DFT results

The mean line of the regular O atoms inside the amorphous Al2O3 in a stack of amorphous HfO2 on amorphous Al2O3 was studied in PBEsol on HSE06 geometries (remark: one small model of the interface), where its standard deviation over atoms of the initial-state O 1s shift equals 0.45 eV.
Within DFT-PBEsol, the Al impurity on the (111) surface of Cu in No. 225 (stepped (557) surface, no reconstruction, close-packed A steps, one topmost-layer Cu in the middle of the 12.4 Å wide terrace replaced by Al every 7.6 Å along the step direction) is found to have a height above the unrelaxed terrace of 0.10 Å and a shortest Al-Cu distance of 2.51 Å.
the Al adatom on Al-terminated L12 Al3Zr(110) (bulk-truncated surface, most stable termination) was studied in DFT-PBEsol (remark: the same calculation in r2SCAN missed its lab check on pure metals' adatoms), where its migration barrier (along [001]) equals 0.75 eV, its activation energy of diffusion, formation plus migration (along [001], stoichiometric crystal at 300 °C) equals 1.22 eV, its migration barrier counted from the lowest metastable state on its path (along [001]) equals 0.42 eV, its migration barrier (across [001]) equals 0.36 eV and its activation energy of diffusion, formation plus migration (across [001], stoichiometric crystal at 300 °C) equals 0.84 eV.
molybdenum interstitial in amorphous Nb$_2$O$_5$ (E$_F$ at midgap) was studied in DFT-r2SCAN (remark: not checked against measurements; a learned potential made the glass), where its most stable charge state equals 6 e.
The reaction H2O(g) → OH* + H* (dissociative adsorption) at the two atoms of one dimer (bare As and bare As) on clean GaAs(001)-c(4×4)β surface (site: central dimer of a block, cell area: 1.28 nm²) was studied in transition-state theory on rev-vdW-DF2//r2SCAN+rVV10 (remark: r2SCAN+rVV10 missed its lab check on barriers), where its log10 of the rate of crossing the barrier in s⁻¹ (from the gas at 1 Torr, per free site, 400 °C) equals -9.6, its log10 of the rate of crossing the barrier in s⁻¹ (from the gas at 1 Torr, per free site, 550 °C) equals -7.3, its log10 of the rate of crossing the barrier in s⁻¹ (from the gas at 1 Torr, per free site, 700 °C) equals -5.6 and its log10 of the rate constant of crossing the barrier in s⁻¹ (from the adsorbed state, 400 °C) equals -2.3.
the gas-phase dissociative ionization e⁻ + MgCl(NCO) → MgCl⁺ + NCO + 2 e⁻ was studied in CCSD(T)//ωB97X-D3(BJ) (remark: not checked against measurements), where its thermochemical threshold energy at 0 K equals 12.49 eV.
fcc Au was studied in RPBE + Boltzmann transport with electron-phonon scattering (remark: the same calculation in r2SCAN missed its lab check on Hall coefficients for a constant mean free path), where its ordinary weak-field Hall coefficient at 295 K (negative if electron-like) equals -0.857 ×10⁻¹⁰ m³/C and its phonon-limited Hall mobility at 295 K equals 26 cm²/(V s).
Within a collision-limit estimate on CCSD(T)//PBE0-D3(BJ), the gas-phase reaction Li(triaz) → Li + triaz (triaz: 1,3-diisopropyltriazenido) (remark: not checked against measurements; the program warned about an electronic state) is found to have a log10 of an upper bound on the high-pressure rate constant in s⁻¹ (200 °C) of -26.9, a log10 of an upper bound on the high-pressure rate constant in s⁻¹ (300 °C) of -19.2 and a log10 of an upper bound on the high-pressure rate constant in s⁻¹ (400 °C) of -13.9.